[DFT (PBEsol)] orthorhombic OsP4 (space group C2221): calculated band gap = 0.58 eV [observed: OsP4 (r, CdP4 type, P21/c): band gap 0.4 eV (powder, 300 to 500 K, thermal gap, twice the resistivity activation energy, resistivity vs temperature)]
[SOGGA] monoclinic Cu2PbSeS2 (space group Cc), in the unit cell of Cu2GeSeS2: calculated band gap = 0.00 eV
[hybrid DFT (HSE06)] orthorhombic Be2C3 (space group Pnnm): calculated band gap = 1.84 eV
[hybrid DFT (HSE06)] trigonal Rb2Cd2PAs (space group P3m1): calculated band gap = 0.33 eV